With LDA, we obtain for Al4Ga2N3As3 (No. 156) (-1.6% uniaxial deformation along [1-100]) a calculated bandgap of 0.00 eV.
With PET-OMAD-S (machine-learned potential), we obtain for Mo10B4AsP (I422) (+2% uniaxial strain along [100]) an E(ε) − E(0) of 3.771 meV per atom and a stress along the uniaxial loading direction (positive for tension) of 5.016 GPa.
With HSE06, we obtain for FePSe (No. 14) (-1.5% uniaxial deformation along [001]) a calculated lowest direct bandgap of 1.437 eV, an orientationally averaged effective hole mass (harmonic average) of 1.330 m_e, an E(ε) − E(0) of 3.814 meV per atom and a stress along the uniaxial loading direction (positive for tension) of -5.720 GPa.
Calculations on Co2InAg3Ru4 (Amm2) (on the lattice of Co2InAg3Cu4) with r2SCAN yield a near-Fermi-level density of states (DOS, window half-width ≈ 0.2 eV) of 0.912 states/eV per atom, a spin polarization around the Fermi energy of 1.38 % and a largest atomic spin magnetic moment of 2.124 μB.
With r2SCAN, we obtain for GaCu2AuMg4 (No. 166) a cell volume per atom of 16.5 Å^3/atom.
With r2SCAN, we obtain for GaAlCu6Sr4 (No. 42) (in the Sr4Au6AlGa lattice) a mean nearest-neighbour (NN) spacing of 2.866 Å and a mean Cu-site bond distance (CN = 3) of 2.694 Å.
Calculations on Ir3Cr (No. 221) (under +1.5% shear between [110] and [001]) with OFR2 yield a calculated bandgap of 0.00 eV.
Calculations on In2Cu2Rh4BC (No. 139) (under +2.25% shear between [110] and [001]) with HSE12 yield a near-Fermi-level density of states (DOS, window half-width ≈ 0.2 eV) of 0.161 states/eV per atom, an E(ε) − E(0) of 0.704 meV per atom and a tangential stress of 0.745 GPa.
Calculations on PbAl2MgO6 (No. 146) with PBEsol yield a single-crystal elastic constant C13 of 90.71 GPa, a single-crystal elastic constant C33 of 268.5 GPa, a single-crystal elastic constant C44 of 93.50 GPa, a VRH Poisson's ratio of 0.260, a v_L (polycrystal) of 7.016 km s⁻¹ and a transverse wave speed c_T in a polycrystalline solid of 3.995 km s⁻¹.
With PBEsol, we obtain for Al3Ni2Co3Ti2 (No. 99) (P = 2 GPa) a R(589 nm) of 49.87 %, an optical constant n at 589 nm of 3.153, an extinction coefficient at 589 nm of 2.813, an optical constant n at 193 nm of 1.535 and an extinction coefficient at 193 nm of 2.280.
Calculations on BaEr2PdO5 (Immm) with BEEF-vdW (remark: doubtful: the cell isn't fully relaxed) yield a formation energy of -2.43 eV/atom.
With r2SCAN, we obtain for SnPtHf6 (No. 147) ((0001)-plane biaxial strain: +4.5%) a lattice constant a of 8.066 Å, a unit cell dimension c of 9.156 Å, a D_calc of 13.37 g/cm³, a mean nearest-neighbour (NN) spacing of 2.829 Å, a smallest first-neighbour distance of hafnium of 2.761 Å and a maximum first-shell Hf–neighbour separation r_max of 3.619 Å.
With PBEsol, we obtain for W3Sn (Pm-3n) a VRH Poisson's ratio of 0.305, a v_L (polycrystal) of 4.970 km s⁻¹, a transverse wave speed c_T in a polycrystalline solid of 2.632 km s⁻¹ and a Debye temperature (elastic) of 344.2 K.
Calculations on Ga2Cr2Se5 (No. 164) with rVV10 yield a net spin moment of 0.85 μB/atom.
Calculations on Sr4N2HBr (No. 166) with RPA@r2SCAN yield a formation energy of -1.13 eV/atom.
Calculations on Al3Ga2P5 (No. 160) (+1.2% uniaxial deformation along [11-20]) with PET-MAD-S 1.6 (machine-learned potential) yield a cell volume per atom of 20.5 Å^3/atom.